Simulation summary

DFT-r2SCAN gives an In atom (bonded to 5 O; 3.53 Å from the defect) at an O vacancy holding one H (charge +1; as H on metal; the missing O was bonded to 1 In and 2 Ga; nearest metals Ga at 1.6 Å, In at 2.1 Å, Ga at 2.1 Å, In at 3.5 Å and Ga at 3.7 Å) in amorphous indium gallium oxide with an atomic In:Ga ratio of 1:1 (remark: not checked against measurements; a learned potential made the glass; without the cell's charged background, about 0.2 eV higher per unit of positive charge; with the core hole its sign may differ) an initial-state ΔBE(In 1s) vs. the In mean in the defect-free film of 0.57 eV and an In 1s binding energy shift without final-state effects, relative to the same atom in the absence of the defect of 0.17 eV.
transition-state theory on RPBE//r2SCAN+rVV10 predicts that the reaction SiH2Br2(g) → SiH2Br* + Br* (dissociative adsorption) at the two atoms of one dimer (bare Ge and bare Ge) on otherwise H-covered Ge(001) with a (2×1) reconstruction (2.56 nm² slab cell) (remark: r2SCAN+rVV10 missed its lab check on barriers; a barrierless path may exist) has a log10 of the number of barrier crossings per second per free site from the gas at 1 Torr, 300 °C of -3.2, a log10 of the number of barrier crossings per second per free site from the gas at 1 Torr, 400 °C of -2.6 and a log10 of the number of barrier crossings per second per free site from the gas at 1 Torr, 500 °C of -2.2.
ωB97X-D3(BJ) gives gaseous Mn(CF3)(CO)5⁺ (doublet, cation of: pentacarbonyl(trifluoromethyl)manganese) an E_ZPE of 1.504 eV.
optB88-vdW on rev-vdW-DF2 geometries gives an ordered monolayer of the sulfonic acid C12H26O3S (R-SO3H → RSO3* + ½ H2, R = dodecyl) on pristine (111) facet of Ni (3.21 molecules/nm², 1 per cell) (remark: not checked against measurements) a ΔE_rxn per molecule (vs uncoated surface + gas, negative if favourable) of -2.53 eV.
r2SCAN+rVV10 gives a gain peak (mostly the O-H stretch of hydrogen-bonded OH bonded to Si) in the infrared difference spectrum (after less before, reacting groups only, field normal to the surface, 20 cm-1 line width) of the step O-HfBr3* + H2S → O-HfBr2(SH)* + HBr (earlier: HfBr4 binds at O-H and loses Br as HBr) on α-cristobalite SiO2(101) with 4.9 single silanols per nm² (1.6 nm² cell) (remark: such values missed their lab check in r2SCAN+rVV10; the product may have lower forms) a harmonic normal-mode frequency of 3406 cm^-1.
LAK on r2SCAN geometries gives an O atom (bonded to 2 Ga and 1 Zn at 1.83 to 2.05 Å) in amorphous oxide with a metal composition of In:Ga:Zn = 2:1:1 (quenched sample no. 8, free of defects) (remark: such values missed their lab check; a learned potential made the glass) a nuclear quadrupole coupling constant C_Q of ¹⁷O of -4.85 MHz.
BEEF-vdW on rev-vdW-DF2 geometries predicts that an ordered monolayer of the phosphonic acid C6H7O3P (R-PO(OH)2 → RPO3H* + H*, R = phenyl, H* on a surface anion) on uncovered (101̄0) surface of hexagonal wurtzite-type ZnO (3.98 molecules/nm², 2 per cell) (remark: not checked against measurements; protons moved, so the layer isn't quite the equation's product) has a ΔE_rxn per molecule (vs uncoated surface + gas, negative if favourable) of -2.76 eV.
PBE0-D3(BJ)//ωB97X-D3(BJ) predicts that the entrance-channel complex of the gas-phase NiCl₂ + H₂S → NiH(SH)Cl₂ oxidative addition (total spin 1) (remark: not checked against measurements) has a relative enthalpy ΔH at 298 K (isolated reactants taken as zero) of -74.6 kJ/mol.